First-principles data

| Crystal | Symmetry | Theory | Result |
|---|---|---|---|
| Gd(OH)2I | P21/m | r2SCAN+rVV10 | electrons per atom (filled shells, H 1s) 0.3; band centre from the valence band top (filled shells, H 1s) -7.16 eV; electrons per atom (filled shells, I 5p) 5.4; band centre from the valence band top (filled shells, I 5p) -1.88 eV |
| KNaTlSb | F4̄3m | r2SCAN+rVV10 | volume 30.4 Å³ per atom |
| NbAsSe₃ | Pnma | r2SCAN+rVV10 | quadrupole coupling size (As) 119 MHz; highest NQR line (As) 59.7 MHz |
| La₂Y₂Pt₃ | I2₁3 | DFT-r2SCAN | wavelength (dip in reflectance) 430 nm; reflectance (dip in reflectance) 22 % |
| Ga₂Si₂O₇ | C2/m | DFT-r2SCAN | mean Bader basin volume (Ga) 7.6 Å³; mean Bader basin volume (Si) 2.7 Å³; mean Bader basin volume (O) 13.4 Å³ |
| GaNb₂S₄ | Imm2 | DFT-r2SCAN | mean interband ε2 from 800 to 2500 nm 3.1 |
| Pr₂TeS₂ | P3̄m1 | r2SCAN+rVV10 | mean electron effective mass 0.55 electron masses |
| InAlSnF₆ | Cm | r2SCAN+rVV10 shifted to the HSE06 gap | refractive index at 589 nm (at 19° from c) 1.81; refractive index at 589 nm (at 6° from b) 1.81; refractive index at 589 nm (at 18° from a) 1.87 |
| Tl₂NpO₂F₄ | C2/m | DFT-HSE06 | computed least direct gap 3.90 eV |
| CaCuGa2Al | I-4m2 | DFT-r2SCAN | field gradient Vzz (Ca) 0.83 ×10²¹ V/m²; field gradient's asymmetry (Ca) 0.00; quadrupole coupling size (Ca) 0.817 MHz; highest NQR line (Ca) 0.175 MHz; field gradient Vzz (Cu) -0.79 ×10²¹ V/m²; field gradient's asymmetry (Cu) 0.00 |
| Ag₂NpSe₃ | P31m | r2SCAN+rVV10 | computed least direct gap 0.83 eV; computed band gap with spin-orbit coupling 0.74 eV |
| La₂ScPd₉ | P4/mmm | DFT-r2SCAN | width of hyperbolic range 0.00 eV; mean interband ε2 from 800 to 2500 nm 3.8 |
| LaPd15Bi4 | P4/mmm | DFT-r2SCAN | width of hyperbolic range 0.00 eV; mean interband ε2 from 800 to 2500 nm 37 |
| Lu2S2BrCl | Pmm2 | r2SCAN+rVV10 shifted to the HSE06 gap | refractive index at long wavelengths 2.13; electronic permittivity 4.53; refractive index at 589 nm 2.20; birefringence at long wavelengths 0.138; birefringence at 589 nm 0.175; Abbe number 20 |
| ZnInF₅ | C2/c | r2SCAN with spin–orbit coupling | valence spin splitting 0.00 meV; valence spin splitting coefficient α 0.00 eV Å; conduction spin splitting 0.00 meV; conduction spin splitting coefficient α 0.00 eV Å |
| Li₆FeCl₈ | I4/mmm | r2SCAN+U | mean Bader charge (Li) 0.92 e; mean Bader charge (Fe) 1.36 e; mean Bader charge (Cl) -0.86 e |
| RbBCl₄ | P4̄2₁c | r2SCAN+rVV10 shifted to the HSE06 gap | refractive index at long wavelengths 1.61; electronic permittivity 2.60; refractive index at 589 nm 1.63; birefringence at long wavelengths 0.003; birefringence at 589 nm 0.003; Abbe number 58 |
| HgNpO2(TeO3)2 | C2/m | r2SCAN+rVV10 shifted to the HSE06 gap | onset of direct absorption at 1 per μm 4.51 eV; computed onset above band gap 1.00 eV; onset of direct absorption at 10 per μm 5.13 eV; direct absorption at 589 nm 0.00 per μm; efficiency of an ideal solar cell 0.5 μm thick by direct absorption 0.0 % |
| Na₂TeBr₆ | R3̄ | r2SCAN shifted to the HSE06 gap with spin–orbit coupling | onset of direct absorption at 1 per μm 3.07 eV; computed onset above band gap 0.13 eV; onset of direct absorption at 10 per μm 3.07 eV; direct absorption at 589 nm 0.00 per μm; efficiency of an ideal solar cell 0.5 μm thick by direct absorption 3.6 % |
| YInAl | P6̄m2 | DFT-r2SCAN | mean interband ε2 from 800 to 2500 nm 24 |
| MgRhPd₁₄ | Amm2 | DFT-r2SCAN | mean Bader charge (Mg) 1.62 e; mean Bader charge (Rh) -0.15 e; mean Bader charge (Pd) -0.11 e |
| CoCr(BO₃)₂ | R3̄ | r2SCAN+U | electron mass (in the ab plane) 3.3 m_e; electron mass (along c) 2.4 m_e |
| Na₂AgAsO₄ | Pmn2₁ | DFT-HSE06 | computed least direct gap 3.60 eV; computed band gap with spin-orbit coupling 3.25 eV |
| MgSn₃ | P6₃/mmc | DFT-r2SCAN | resistivity times mean free path along worst axis 10.9 ×10⁻¹⁶ Ω m² |